Task: estimate the r2SCAN+rVV10 result for intermetallic Li₃MgPt₂ (space group Fmmm).
Answer: D_calc 8.68 g/cm³, E_compound − E_competing phases 26 meV atom⁻¹, cohesion energy 3.70 eV atom⁻¹ and DOS at the Fermi level 0.27 per eV per atom

Task: estimate the HSE06 result for the iron palladium selenide Fe₇PdSe₁₆ (space group R-3).
Answer: computed bandgap energy 0.17 eV

Q: What does r2SCAN+rVV10, averaged at 300 K give for MgCdZn2S4 (space group I-4)?
A: The average effective mass of holes is 0.97 m0.

Q: What does r2SCAN+rVV10 give for ThCCl (space group C2/m)?
A: The shear modulus μ is 22 GPa and the modulus of elasticity in tension is 56 GPa.

Task: estimate the a calculation of effective masses (r2SCAN on HSE06's structure, without spin-orbit coupling) result for Li₂CdSiO₄ (space group Pmn2₁).
Answer: splitting between the spin-up and spin-down conduction band minima 0.00 eV, vertical energy gap from the conduction band edge to the next band up 2.34 eV, minimum energy spacing between the highest and second-highest valence bands near the band edge 0.00 eV, hole effective mass in the lightest direction 1.22 m0, mh* along the heaviest direction 18.61 m0 and absolute VBM offset between spin channels 0.00 eV

Task: estimate the r²SCAN result for the strontium iridium oxide Sr₃Ir₂O₇ (space group P2/c).
Answer: shear modulus μ 53 GPa and modulus of elasticity in tension 143 GPa

Task: estimate the r²SCAN result for V₆SiC₃ (space group P2₁/m).
Answer: D_calc 5.68 g/cm³, E_compound − E_competing phases 91 meV atom⁻¹, cohesion energy 6.10 eV atom⁻¹ and DOS at the Fermi level 0.54 per eV per atom

Q: What does HSE06+D3 give for the thulium aluminum sulfide TmAlS₃ (space group Ama2)?
A: The ΔHf is -1.76 eV atom⁻¹.

Task: estimate the r²SCAN result for the intermetallic Nb₂Mo₃Ga₃ (11-20) surface (space group P6₃/mcm).
Answer: work function Φ 4.54 eV

Q: What does r2SCAN+rVV10 give for La5Ge3N (space group I4/mcm)?
A: The mean atomic volume is 27.2 A^3/atom.

Q: What does r²SCAN give for fluorite-type rhodium dihydride?
A: The mean atomic volume is 6.8 A^3/atom.

Q: What does r2SCAN+rVV10 give for the (10-13) surface plane of mercury molybdenum nitride HgMoN₂ (space group P6₃mc) (remark: perhaps lowered by a distortion)?
A: The surface energy is 1.24 J/m².

Task: estimate the r²SCAN result for the (30-1) surface of Y12Bi3AsO28 (space group C2/m).
Answer: surface energy 0.90 J/m²

Task: estimate the HSE06 result for the potassium lutetium oxide KLuO₂ (space group R-3m).
Answer: computed bandgap energy 5.55 eV

Task: estimate the r²SCAN result for the nickel zinc antimonide Ni₂ZnSb (space group Fm-3m).
Answer: mean atomic volume 13.6 A^3/atom

Task: estimate the RPBE result for the Ce₄Si₃S₁₂ (11-20) surface (space group R3c).
Answer: DFT (RPBE) adsorption energy for H* 0.35 eV